{"formula": "YPtSn", "sg": "F-43m", "xc": "DFT (PBEsol)", "theoretical band gap [eV]": 0.00}
{"formula": "Mg3Be8Al6Ge2N16", "sg": "P-3m1", "xc": "hybrid DFT (HSE06)", "theoretical band gap [eV]": 4.08}
{"formula": "chalcopyrite LiAlTe2", "case": "start: r²SCAN", "xc": "GW (G0W0@r2SCAN)", "theoretical band gap [eV]": 3.62}
{"formula": "ZrSn3O8", "sg": "P2_12_12", "xc": "DFT (r2SCAN)", "theoretical band gap [eV]": 3.03}
{"formula": "Ga2Te3", "sg": "P6_1", "xc": "hybrid DFT (HSE06)", "theoretical band gap [eV]": 1.43, "observed": "Ga2Te3 (F-43m): band gap = 1.1 eV (298 K)"}
{"formula": "BaLa9Ge2S8", "sg": "R-3m", "xc": "DFT (r2SCAN)", "theoretical band gap [eV]": 0.00}
{"formula": "Sr6Mn2TiGe3O18", "sg": "P-3m1", "xc": "hybrid DFT (HSE06)", "theoretical band gap [eV]": 2.74}
{"formula": "Ba2Si3O8", "sg": "P2_1", "xc": "hybrid DFT (HSE06)", "theoretical band gap [eV]": 6.28}
{"formula": "RaNiC2", "sg": "P4/nmm", "xc": "hybrid DFT (HSE06)", "theoretical band gap [eV]": 0.95}
{"formula": "TlGaO2(OH)2", "sg": "Pmn2_1", "xc": "HSE06+D3", "theoretical band gap [eV]": 2.45}
{"formula": "Cu3NiTe8", "sg": "P-3m1", "xc": "r2SCAN+rVV10", "theoretical band gap [eV]": 0.00}
{"formula": "FeSi15H14", "sg": "P1", "xc": "hybrid DFT (HSE06)", "theoretical band gap [eV]": 1.84}
{"formula": "(N2)(N2O4)", "sg": "P2_1/c", "xc": "evGW0", "theoretical band gap [eV]": 7.62}
{"formula": "Ni(BF4)F", "sg": "I-4", "xc": "r2SCAN+U", "theoretical band gap [eV]": 5.18}
{"formula": "Sn2GeS6", "sg": "P-31m", "xc": "hybrid DFT (HSE06)", "theoretical band gap [eV]": 2.04}
{"formula": "Cd2AlTaO6", "sg": "R-3", "xc": "hybrid DFT (HSE06)", "theoretical band gap [eV]": 3.96}